First-principles data

Crystal, Case, Theory, Remark, Result
"Zn and Zr co-doped wurtzite AlN (8.33% and 8.33% of cation sites, respectively)", "(0001) film at -2% biaxial strain, one quasi-random Al40Zn4Zr4N48 cell, lowest unconstrained path found for polarization reversal in 48 formula units", HSE06 on r2SCAN+rVV10 geometries, -, calculated band gap (at the transition state) 3.48 eV
first transition state in the aqueous cleavage of the Si-O bond of Si(OSiH3)3-OSiH3 (a cluster model of SiO2) by F⁻ with NH4⁺, "3 further explicit waters, etchant at 1 mol/L, its parts already together, associative path; at this point: Si-F forms", ωB97M-V/SMD//B3LYP-D4, -, Si-O Wiberg bond order (bond to the leaving group) 0.61; intrinsic atomic orbital charge on the central Si 1.89 e; intrinsic atomic orbital charge on the leaving O -1.01 e; Si-F Wiberg bond order (forming bond) 0.20
amorphous phase of Na₂Si₂O₅, "one H2O molecule, at one cell's lowest site, centred 0.79 Å from the nearest atom of the undisturbed glass, closest contact H to O 1.51 Å", PBE0-D3(BJ) on r2SCAN+rVV10 geometries, "not checked against measurements; a learned potential made the glass; bonds of the glass change; for the intact gas, which may also react with the glass", "solution energy (from the free gas, negative if bound) -1.08 eV"
m-ZrO₂, "nearest-neighbor Nb_Zr–F_O pair, charge 0, spin 1, on the O site with 3 Zr at a mean 2.09 Å, about C1 symmetry", hybrid DFT (HSE06), -, net spin on all the F atoms 0.06 electrons; net spin on all the Nb atoms 1.50 electrons; net spin on all the O atoms 0.35 electrons; net spin on all the Zr atoms 0.09 electrons